First-principles data

At the r2SCAN meta-GGA level, Mo3TaB2C2 (space group No. 38) shows a per-atom electron population of the occupied Ta(5d) states of 3.7, a per-atom electron population of the occupied Mo(4d) states of 5.1, an EF-referenced center of mass of the occupied Mo 4d partial DOS of -4.01 eV, a per-atom electron population of the occupied B(2p) states of 2.4, an EF-referenced center of mass of the occupied B 2p partial DOS of -5.40 eV and a per-atom electron population of the occupied C(2p) states of 3.3.

According to r2SCAN+rVV10, Cu2Y5Te2 (space group No. 64) has an average Y Bader charge of 1.51 e, an average Cu Bader charge of -2.19 e and an average Te Bader charge of -1.59 e.

According to r2SCAN meta-GGA, Ba3TeO6 (space group R-3) has a rate of change of the band gap with pressure of 67.9 meV/GPa, a computed volume deformation potential of the band gap aV of -5.63 eV, a computed dE_g^dir/d ln V of -6.07 eV and a bulk modulus of 83.0 GPa.

At the r2SCAN meta-GGA level, GaPt8La3 (space group No. 160) shows a per-atom electron population of the occupied Ga(4s) states of 1.4, an EF-referenced center of mass of the occupied Ga 4s partial DOS of -5.97 eV, a per-atom electron population of the occupied Ga(4p) states of 1.9 and an EF-referenced center of mass of the occupied Ga 4p partial DOS of -3.40 eV.

According to r2SCAN meta-GGA, AlZn6Cu2 (space group No. 12) has a spectral width of the indefinite-permittivity range of 0.00 eV and an avg. Im ε_inter for λ from 800 to 2500 nm of 32.

At the r2SCAN+rVV10 level, AlAsS4 (space group No. 82) shows an energy spacing of the two uppermost valence bands of 0.25 eV.

According to r2SCAN meta-GGA, Ir3GdB2 (space group No. 191) has a formation energy per atom of -0.74 eV per atom.

At the r2SCAN meta-GGA level, Ti5Ge4 (space group No. 62) shows a ρλ figure of merit along the worst transport axis of 40.2 ×10⁻¹⁶ Ω m².

According to r2SCAN meta-GGA, GaAgCa4 (space group No. 123) has a bulk modulus B0 of 28 GPa.

According to r2SCAN meta-GGA, Al5PdFe4 (space group No. 123) has a per-atom electron population of the occupied Fe(3d) states of 7.0, an EF-referenced center of mass of the occupied Fe 3d partial DOS of -2.23 eV, a per-atom electron population of the occupied Pd(4d) states of 9.4, an EF-referenced center of mass of the occupied Pd 4d partial DOS of -4.13 eV, a per-atom electron population of the occupied Al(3p) states of 2.3 and an EF-referenced center of mass of the occupied Al 3p partial DOS of -4.14 eV.

At the r2SCAN+U level, IrFeZnO6 (space group No. 163) shows a largest sphere-integrated spin magnetic moment of 3.49 μ_B.

At the r2SCAN meta-GGA level, Ti2Ir2PdCuAl2 (space group P-4m2) shows a Ti-3d N(EF) per eV per Ti atom of 1.16, an Ir-5d N(EF) per eV per Ir atom of 0.43, a Pd-4d N(EF) per eV per Pd atom of 0.48, a Cu-3d N(EF) per eV per Cu atom of 0.28 and an Al-3p N(EF) per eV per Al atom of 0.37.

At the r2SCAN+rVV10 level, K3Te2S (space group No. 189) shows a mean atoms-in-molecules (AIM) basin volume for K of 23.6 Å^3, a mean atoms-in-molecules (AIM) basin volume for Te of 54.7 Å^3 and a mean atoms-in-molecules (AIM) basin volume for S of 39.0 Å^3.

According to HSE06 hybrid DFT, lead monoselenide (space group No. 8) has a computed band gap of 1.40 eV. As measured, PbSe (Fm-3m) has a band gap of 0.28 eV (direct).

According to r2SCAN meta-GGA, PdNaH2 (space group No. 123) has a luminous transmittance T_lum for a 10 nm thin film of 52 %, a spectral width of the indefinite-permittivity range of 0.00 eV and an avg. Im ε_inter for λ from 800 to 2500 nm of 1.7.

At the r2SCAN meta-GGA level, SnCuCa2 (space group No. 123) shows an unscreened Drude plasma frequency ħω_p of 5.44 eV, an unscreened plasma energy (minimum over polarisation directions) of 3.18 eV, a lowest plasmon excitation energy of 11.68 eV, a −ε1/ε2 at 633 nm of 0.35, a solar energy absorption of an opaque layer of 34 % and a luminous transmittance T_lum for a 10 nm thin film of 35 %.